First-principles data

Heusler CrFe2Si by r²SCAN => atomic volume 11 Å^3/atom
CaEuH4 (P21/m) by GGA-PBE => atomic volume 13 Å^3/atom